{"formula": "silicon", "case": "point defect Cl_Si, charge +2, spin 1/2, about C2v symmetry, nucleus: Si with 4 Si at 2.35 to 2.37 Å, 3.54 Å from the atom with the most spin, mean of 4 alike", "xc": "HSE06", "remark": "the isotropic part lacks core polarization", "weakest principal silicon-29 hyperfine coupling [MHz]": -12.8, "²⁹Si A-tensor principal component of second-largest magnitude [MHz]": -13.9, "largest-magnitude principal component of A(²⁹Si) [MHz]": -15.5}
{"formula": "beta-silicon nitride", "case": "point defect Ptᵢ, charge +1, spin 1/2, about Ci symmetry, nucleus: Si with 4 N at 1.71 to 1.77 Å, 2.8 Å from the atom with the most spin, mean of 2 alike", "xc": "HSE06", "remark": "the isotropic part lacks core polarization", "weakest principal silicon-29 hyperfine coupling [MHz]": 3.30, "²⁹Si A-tensor principal component of second-largest magnitude [MHz]": 4.74, "largest-magnitude principal component of A(²⁹Si) [MHz]": 4.84}
{"formula": "4H-silicon carbide", "sg": "P6₃mc", "case": "point defect Feᵢ, 4H polytype, charge +1, spin 3/2, about C3v symmetry, nucleus: Si with 4 C at 1.86 to 1.88 Å, 3.93 Å from the atom with the most spin, mean of 3 alike", "xc": "HSE06", "remark": "the isotropic part lacks core polarization", "weakest principal silicon-29 hyperfine coupling [MHz]": -9.65, "²⁹Si A-tensor principal component of second-largest magnitude [MHz]": -9.67, "largest-magnitude principal component of A(²⁹Si) [MHz]": -13.3}
{"formula": "alpha-quartz silica", "case": "(v_Si–Hᵢ) defect complex, charge -2, spin 1/2, about C1 symmetry, nucleus: Si with 5 O at 1.63 to 1.87 Å, 1.64 Å from the atom with the most spin", "xc": "HSE06", "remark": "the isotropic part lacks core polarization", "weakest principal silicon-29 hyperfine coupling [MHz]": 46.2, "²⁹Si A-tensor principal component of second-largest magnitude [MHz]": 48.9, "largest-magnitude principal component of A(²⁹Si) [MHz]": 50.2}
{"formula": "sinoite (disilicon dinitride oxide)", "case": "(B_Si–Hᵢ) defect complex, charge +1, spin 1/2, about C1 symmetry, nucleus: Si with 1 O at 1.61 Å and 3 N at 1.69 to 1.80 Å, 1.8 Å from the atom with the most spin", "xc": "HSE06", "remark": "the isotropic part lacks core polarization", "weakest principal silicon-29 hyperfine coupling [MHz]": 23.5, "²⁹Si A-tensor principal component of second-largest magnitude [MHz]": 23.9, "largest-magnitude principal component of A(²⁹Si) [MHz]": 24.3}